DFT results

According to PBE, Hf2SSe2Te (P3m1) (+3.38% shear strain between [11-20] and [0001]) (remark: doubtful) has an electronic density of states near the Fermi level (within about 0.2 eV) of 0.162 states/eV per atom. According to PBEsol, Ni3Ag3Sn2 (Pmm2) has an electronic density of states near the Fermi level (within about 0.2 eV) of 0.589 states/eV per atom. According to SCAN, CuF4Sb (Cmmm, orthorhombic) (remark: doubtful) has an electronic density of states near the Fermi level (within about 0.2 eV) of 0.415 states/eV per atom. According to PBE, Au2InSb3 (Imm2, orthorhombic) (on the lattice of InGa2Sb3) has an electronic density of states near the Fermi level (within about 0.2 eV) of 0.638 states/eV per atom. According to LDA, AgAsSe2 (R-3m, rhombohedral) (remark: doubtful) has an electronic density of states near the Fermi level (within about 0.2 eV) of 0.147 states/eV per atom. At the PBEsol level, Ag2PbSnS4 (C2/m) shows an electronic density of states near the Fermi level (within about 0.2 eV) of 0.216 states/eV per atom. At the PBEsol level, D03 triiron silicide shows an electronic density of states near the Fermi level (within about 0.2 eV) of 0.828 states/eV per atom, an average vF of 2.273 10⁵ m/s, an electron spin polarization in an energy window around EF of 3.57 % and a highest spin moment of any atom of 2.464 μ_B. Measurements on it find an ordered moment of 2.15 μB (Cu2MnAl type, for Fe, Fe II site). According to PBE+D3(BJ), MoVS3Te (P3m1) (remark: doubtful: the average over energy may be far from the value at the Fermi level itself, and can even change the other way) has an electronic density of states near the Fermi level (within about 0.2 eV) of 0.414 states/eV per atom and an electron spin polarization in an energy window around EF of -48.64 %. At the r2SCAN level, an atomically thin sheet of PdS6TaV shows an electronic density of states near the Fermi level (within about 0.2 eV) of 0.382 states/eV per atom, an electron spin polarization in an energy window around EF of 99.11 % and a highest spin moment of any atom of 1.575 μ_B. At the WC level, Fe2PtPd (Pmmm) (on the lattice of Fe2PtNi) shows an electronic density of states near the Fermi level (within about 0.2 eV) of 0.621 states/eV per atom, an average vF of 4.525 10⁵ m/s, an electron spin polarization in an energy window around EF of -23.42 % and a highest spin moment of any atom of 2.680 μ_B. At the optB86b-vdW level, HgN2Si (P-6m2, hexagonal) shows an electronic density of states near the Fermi level (within about 0.2 eV) of 0.460 states/eV per atom and an average vF of 3.971 10⁵ m/s. At the SCAN level, Au (Im-3m) shows an electronic density of states near the Fermi level (within about 0.2 eV) of 0.282 states/eV per atom and an average vF of 14.29 10⁵ m/s.